{"formula": "originally bare (010) face of alpha-MoO₃ after uptake of 1.5 HF molecules per square nanometer", "case": "1.29 nm² surface cell", "xc": "r2SCAN+rVV10", "remark": "from a provisional projection; the slab may be too thin", "mean F-H ICOHP for added F bonded to 1 H [eV]": -9.16, "mean F-H bond order (ICOBI) for added F bonded to 1 H": 0.64}